According to HSE06, the carbon-gallium pair (C_i–Ga_Si) in diamond cubic Si in Fd-3m (charge 0, spin 1/2, about C2v symmetry, nucleus: Si with 4 Si at 2.34 to 2.36 Å, 5.25 Å from the atom with the most spin, mean of 4 alike) (remark: the isotropic part lacks core polarization) has an isotropic hyperfine constant a(²⁹Si) of -12.1 MHz and an anisotropic ²⁹Si hyperfine constant b (A∥ = a + 2b) of -1.44 MHz.
According to HSE06, O on C's site next to interstitial O in 4H-SiC in P63mc (4H polytype, charge +1, spin 1/2, on the hexagonal site of C, about Cs symmetry, nucleus: Si with 4 C at 1.86 to 1.89 Å, 2.97 Å from the atom with the most spin, mean of 2 alike) (remark: this charge is never the stable one; the isotropic part lacks core polarization) has an isotropic hyperfine constant a(²⁹Si) of -26.9 MHz and an anisotropic ²⁹Si hyperfine constant b (A∥ = a + 2b) of -1.41 MHz.